Formula, Space group, System, Method, Remark, Result
alpha-quartz GeO2, P3121, -, PBEsol, doubtful, mean nearest-neighbor separation 1.769 Å
Zr3Hf3N4O6, Cm, applied [001]–[100] shear of +0.75%, r2SCAN, -, mean nearest-neighbor separation 2.076 Å; minimum first-shell distance around Hf 2.059 Å; longest Hf–neighbour distance in the first coordination sphere 2.304 Å
Zr3Hf2O10, I4/mmm, "biaxially strained by +2% in the (001) plane, cell otherwise fixed", PBEsol, -, mean nearest-neighbor separation 2.212 Å; minimum first-shell distance around Hf 2.208 Å; longest Hf–neighbour distance in the first coordination sphere 2.208 Å
Ag2Se, I4/mmm, on the lattice of Ag2Te, PBEsol, -, mean nearest-neighbor separation 2.860 Å; average nearest-neighbor distance at the 8-coordinate Se site 2.860 Å
Sb2Te3, -, "2D slab, in-plane strain: +1%, biaxial", PBE, -, mean nearest-neighbor separation 3.057 Å; thickness between the outermost atoms 7.330 Å; minimum first-shell distance around Sb 3.023 Å; longest Sb–neighbour distance in the first coordination sphere 3.194 Å
Bi4Au4Hf2SrBa, R3m, in the BaSrHf2Pt4Bi4 lattice, PBEsol, -, mean nearest-neighbor separation 2.848 Å; Au-site bond distance averaged over the first neighbor shell 2.852 Å
Ga4C, R-3m, "biaxially strained by +1% in the (0001) plane, cell otherwise fixed", r2SCAN, -, mean nearest-neighbor separation 2.059 Å; minimum first-shell distance around Ga 2.113 Å; longest Ga–neighbour distance in the first coordination sphere 2.671 Å
Ga2AsI, P3m1, on the lattice of Ga2PI, rVV10, -, mean nearest-neighbor separation 2.670 Å; average nearest-neighbor distance at the 3-coordinate As site 2.442 Å